First-principles data

Calculations on PdNiSi2 (space group Pmc2_1) (-2.4% uniaxial strain along [100]) with PBE yield a density of states N(E) averaged over approximately EF ± 0.2 eV of 0.287 states/eV per atom.
Calculations on MnPd (space group R-3m) with AM05 (remark: not the ground state) yield a density of states N(E) averaged over approximately EF ± 0.2 eV of 0.735 states/eV per atom, an average electron speed at the Fermi level of 4.818 10⁵ m/s, a spin polarization around the Fermi energy of -55.44 % and a maximum site-projected spin moment of 3.773 Bohr magnetons. In experiments on MnPd (P4/mmm), the ordered moment is 4.4 μB (for Mn, neutron diffraction).
Calculations on MnP-type palladium monogermanide (-0.75% uniaxial strain along [001]) with PBE (remark: doubtful: the k-mesh, or the interpolation on it, may be too coarse) yield a density of states N(E) averaged over approximately EF ± 0.2 eV of 0.252 states/eV per atom.
Calculations on Ag3Cd (space group P6_3/mmc) with PBE+SOC (remark: doubtful) yield a density of states N(E) averaged over approximately EF ± 0.2 eV of 0.221 states/eV per atom.
Calculations on Co3Mn (space group Pm-3m) with r2SCAN (remark: doubtful) yield a density of states N(E) averaged over approximately EF ± 0.2 eV of 1.887 states/eV per atom and an average electron speed at the Fermi level of 2.223 10⁵ m/s.
Calculations on ReCoGe2 (space group P2_1) with TPSS (remark: doubtful) yield a density of states N(E) averaged over approximately EF ± 0.2 eV of 0.413 states/eV per atom.
Calculations on MnFe3 (space group P4/mmm) (+1% biaxial strain in the (110) plane) with LDA yield a density of states N(E) averaged over approximately EF ± 0.2 eV of 1.313 states/eV per atom, an average electron speed at the Fermi level of 2.299 10⁵ m/s, a spin polarization around the Fermi energy of 48.19 % and a maximum site-projected spin moment of 2.086 Bohr magnetons.
With PBE, we obtain for NbW3AlN5 (space group P3m1) a density of states N(E) averaged over approximately EF ± 0.2 eV of 0.400 states/eV per atom.
With PBEsol, we obtain for AgPb3 (space group I4/mmm) (+0.75% biaxial strain in the (100) plane) a density of states N(E) averaged over approximately EF ± 0.2 eV of 0.414 states/eV per atom, an average electron speed at the Fermi level of 9.954 10⁵ m/s, an elastic strain energy of 0.223 meV atom⁻¹ and a direction-averaged in-plane stress σip (positive for tension) of 0.093 GPa.
With LDA, we obtain for IrRh (space group P4/mmm) (-0.75% biaxial strain in the (001) plane) a density of states N(E) averaged over approximately EF ± 0.2 eV of 1.153 states/eV per atom and an average electron speed at the Fermi level of 5.958 10⁵ m/s.
With PBEsol, we obtain for FeNi (space group Pm-3m) a density of states N(E) averaged over approximately EF ± 0.2 eV of 1.565 states/eV per atom, a spin polarization around the Fermi energy of -82.53 % and a maximum site-projected spin moment of 2.683 Bohr magnetons. When Fe0.5Ni0.5 (alloy, Fm-3m) is measured, the ordered moment is 2.54 μB (single crystal, for Fe, 300 K, disordered, neutron scattering).
With PBEsol, we obtain for a 2D sheet of Mo2ReS5Se (-2% uniaxial strain along a shortest lattice vector) a density of states N(E) averaged over approximately EF ± 0.2 eV of 0.515 states/eV per atom, an elastic strain energy of 4.545 meV atom⁻¹ and a uniaxial stress (tension positive) of -2.180 N/m.
Calculations on tantalum metal (space group Im-3m) (-2% biaxial strain in the (001) plane) with PBE yield a density of states N(E) averaged over approximately EF ± 0.2 eV of 1.337 states/eV per atom, an average electron speed at the Fermi level of 5.911 10⁵ m/s, an elastic strain energy of 12.17 meV atom⁻¹ and a direction-averaged in-plane stress σip (positive for tension) of -5.176 GPa.
Calculations on Zr3Cu (space group Pm-3m) (-1.5% uniaxial strain along [111]) with PBE yield a density of states N(E) averaged over approximately EF ± 0.2 eV of 1.251 states/eV per atom and an average electron speed at the Fermi level of 2.862 10⁵ m/s.
Calculations on ZrWSiN (space group R3m) (at 5 GPa) with revPBE yield a density of states N(E) averaged over approximately EF ± 0.2 eV of 0.591 states/eV per atom and an average electron speed at the Fermi level of 3.680 10⁵ m/s.
With PBEsol, we obtain for HfTiVN3 (space group I4mm) (-2.4% biaxial strain in the (001) plane) a density of states N(E) averaged over approximately EF ± 0.2 eV of 0.434 states/eV per atom, an elastic strain energy of 29.04 meV atom⁻¹ and a direction-averaged in-plane stress σip (positive for tension) of -20.41 GPa.
With LDA, we obtain for WGeSi (space group Cm) a density of states N(E) averaged over approximately EF ± 0.2 eV of 0.201 states/eV per atom.
Calculations on AgCuCoSn (space group Pmm2) with PBE yield a density of states N(E) averaged over approximately EF ± 0.2 eV of 0.442 states/eV per atom.
Calculations on NaAs (space group P4/mmm) with PBEsol yield a density of states N(E) averaged over approximately EF ± 0.2 eV of 0.286 states/eV per atom, an average electron speed at the Fermi level of 11.60 10⁵ m/s and a relative total energy (P212121 phase taken as zero) of 115.9 meV atom⁻¹.
With PBE+rVV10L, we obtain for Ti2S3Se (space group P3m1) (remark: doubtful) a density of states N(E) averaged over approximately EF ± 0.2 eV of 0.270 states/eV per atom.
With revTPSS, we obtain for HfWZr2Si4 (space group Pm) a density of states N(E) averaged over approximately EF ± 0.2 eV of 0.488 states/eV per atom.
With PBE, we obtain for Sr2CrReO6 (space group Fm-3m) (+2.4% biaxial strain in the (110) plane) (remark: doubtful) a density of states N(E) averaged over approximately EF ± 0.2 eV of 0.558 states/eV per atom.
Calculations on Nb3CN2 (space group P-3m1) (-1.2% biaxial strain in the (0001) plane) with PBEsol yield a density of states N(E) averaged over approximately EF ± 0.2 eV of 0.435 states/eV per atom, an elastic strain energy of 4.726 meV atom⁻¹ and a direction-averaged in-plane stress σip (positive for tension) of -5.773 GPa.
With PBE, we obtain for Na2CrFeF6 (space group C2/m) (-2% biaxial strain in the (001) plane) (remark: doubtful) a density of states N(E) averaged over approximately EF ± 0.2 eV of 0.480 states/eV per atom.
With PW91, we obtain for β-nickel monoaluminide (+2% uniaxial strain along [111]) a density of states N(E) averaged over approximately EF ± 0.2 eV of 0.424 states/eV per atom, an average electron speed at the Fermi level of 6.963 10⁵ m/s, an elastic strain energy of 3.991 meV atom⁻¹ and a tension-positive uniaxial stress of 5.111 GPa.
Calculations on Zr2CSn MAX phase (+1.5% biaxial strain in the (0001) plane, other dimensions held) with r2SCAN yield a density of states N(E) averaged over approximately EF ± 0.2 eV of 0.371 states/eV per atom, an elastic strain energy of 7.639 meV atom⁻¹ and a direction-averaged in-plane stress σip (positive for tension) of 4.499 GPa.
With PBEsol, we obtain for Mn2FePtZn4 (space group Pmmm) (+1% uniaxial strain along [100]) a density of states N(E) averaged over approximately EF ± 0.2 eV of 0.632 states/eV per atom, a spin polarization around the Fermi energy of -52.56 %, a maximum site-projected spin moment of 3.203 Bohr magnetons, an elastic strain energy of 0.469 meV atom⁻¹ and a tension-positive uniaxial stress of 1.007 GPa.
With revTPSS, we obtain for Ba4AlSn3 (space group Pmm2) a density of states N(E) averaged over approximately EF ± 0.2 eV of 0.605 states/eV per atom.
Calculations on MoCo2 (space group Fd-3m) (on the lattice of TiCo2) with PBEsol yield a density of states N(E) averaged over approximately EF ± 0.2 eV of 1.689 states/eV per atom, a spin polarization around the Fermi energy of -19.40 % and a maximum site-projected spin moment of 0.570 Bohr magnetons.
With PBEsol, we obtain for Ti6IrAu (space group Pm-3) (+3% uniaxial strain along [001]) a density of states N(E) averaged over approximately EF ± 0.2 eV of 1.235 states/eV per atom, an elastic strain energy of 6.970 meV atom⁻¹ and a tension-positive uniaxial stress of 5.261 GPa.
Calculations on FeBiI (space group Pmn2_1) with PBE (remark: doubtful: the average over energy may be far from the value at the Fermi level itself, and can even change the other way) yield a density of states N(E) averaged over approximately EF ± 0.2 eV of 0.587 states/eV per atom and a spin polarization around the Fermi energy of -43.12 %.
With PBEsol, we obtain for AgIn (space group Fd-3m) a density of states N(E) averaged over approximately EF ± 0.2 eV of 0.386 states/eV per atom and an average electron speed at the Fermi level of 11.05 10⁵ m/s.